Compound  System  Theory  Remark  Result
dicobalt hexacarbonyl tert-butylacetylene adsorbed on hydroxylated α-Al2O3(0001), with 15.3 bridging OH per nm²  associative (non-dissociative) adsorption at 0.73 nm⁻²  r²SCAN+rVV10  not checked against measurements  adsorption energy (negative if bound) -1.05 eV
InMe3 adsorbed on Mo(110), with half a layer of O in threefold hollows (2×1)  associative (non-dissociative) adsorption at 0.89 nm⁻²  vdW-DF2  not checked against measurements; at best metastable, as a reacted form is lower in r2SCAN+rVV10  adsorption energy (negative if bound) -0.73 eV
adsorption structure of C2H6 on bare, non-hydroxylated m-ZrO2(-111)  associative (non-dissociative) adsorption at 0.75 nm⁻²  r²SCAN+rVV10  -  adsorption energy (negative if bound) -0.41 eV
WCl5 at the H-terminated 4H-SiC(0001) surface, one H atom per topmost Si  associative (non-dissociative) adsorption at 1.02 nm⁻²  HSE06-D3//r²SCAN+rVV10  not checked against measurements  adsorption energy (negative if bound) -0.57 eV
Mo(CO)6 adsorbed on a bare MgO(100) slab  associative (non-dissociative) adsorption at 0.71 nm⁻²  HSE06-D3//r²SCAN+rVV10  not checked against measurements; a bond of the surface opens  adsorption energy (negative if bound) -0.81 eV
Al(CH3)2Cl/W(110)  -  RPBE//rev-vdW-DF2  the same calculation in rev-vdW-DF2 missed its lab check; some starts fell apart, so it may be short-lived  adsorption energy (negative if bound) -0.99 eV; formation energy (against Al(s), CH4(g), HCl(g) and H2(g)) -0.74 eV
SiCl4 adsorbed on diamond(100)-(2×1) with one H on each dimer atom  associative (non-dissociative) adsorption at 0.99 nm⁻²  HSE06-D3//r²SCAN+rVV10  not checked against measurements  adsorption energy (negative if bound) -0.41 eV
WF6 adsorbed on a bare TiSi2 (C54) (001) slab  associative (non-dissociative) adsorption at 0.64 nm⁻²  rev-vdW-DF2  not checked against measurements; the thin slab distorts; the surface is metastable, as it has a lower form; at best metastable, as a reacted form is lower in r2SCAN+rVV10  adsorption energy (negative if bound) -2.84 eV
NH3 on O-precovered Ru(0001) (11.8 O/nm²)  slab cell with a surface area of 1.02 nm²  r²SCAN+rVV10//rev-vdW-DF2  the same calculation in rev-vdW-DF2 missed its lab check on clean surfaces  adsorption energy (negative if bound) -1.85 eV; change in adsorption energy from the clean surface (positive if weaker) -0.54 eV
SiMe2(NMe2)2 adsorbed on a free monolayer of MoS2  associative (non-dissociative) adsorption at 0.72 nm⁻²  ωB97M-V//r²SCAN+rVV10  not checked against measurements  adsorption energy (negative if bound) -0.67 eV
[Al(N(CH3)2)2Cl] adsorbed on the CoAl(110) slab with both Al and Co in its terminating layer  -  optB88-vdW//rev-vdW-DF2  the same calculation in rev-vdW-DF2 missed its lab check  adsorption energy (negative if bound) -2.74 eV; formation energy (against Al(s), CH4(g), NH3(g), HCl(g) and H2(g)) -0.88 eV
HfCl4 on Si(100)-(2×1) where every dimer carries one OH on one atom and one H on the other, the OH always on the same side of the row  associative (non-dissociative) adsorption at 0.85 nm⁻²  RPBE-D3//r²SCAN+rVV10  not checked against measurements  adsorption energy (negative if bound) -0.87 eV